Calculated properties

We ran BEEF-vdW on Pt2Co5Al7 [P2/m, #10] and found that its calculated band-gap energy is 0.00 eV.

We ran HSE06@PBE on the (100) surface plane of BZrN2Cl [I-4m2, #119] (film 3.9 angstroms in thickness) and found that its calculated band-gap energy is 4.10 eV.